Compound & Symmetry & Method & Result \\
\hline
MgNiPtIn & F$\bar{4}$3m, No. 216 & DFT-r2SCAN & shortest Mg–Ni distance 2.73 Å; shortest Mg–Pt distance 2.73 Å; shortest Ni–In distance 2.73 Å \\
BaGd$_{2}$NiO$_{5}$ & Immm, No. 71 & r2SCAN+U & 5p-projected electron count per Ba site in the occupied bands 5.9; DOS-weighted average of E − E$_{VBM}$ over occupied Ba 5p states -11.86 eV; 5d-projected electron count per Gd site in the occupied bands 1.3; DOS-weighted average of E − E$_{VBM}$ over occupied Gd 5d states -2.97 eV; 4f-projected electron count per Gd site in the occupied bands 7.1; DOS-weighted average of E − E$_{VBM}$ over occupied Gd 4f states -2.85 eV \\
K$_{2}$As & R$\bar{3}$m, No. 166 & r2SCAN+rVV10 & average volume per atom 32.9 A^3/atom \\
SrMgNi8Sn4 & I422 & DFT-r2SCAN & average atomic basin volume of strontium from Bader analysis 17.7 Å3; average atomic basin volume of magnesium from Bader analysis 7.7 Å3; average atomic basin volume of nickel from Bader analysis 14.8 Å3; average atomic basin volume of tin from Bader analysis 20.6 Å3 \\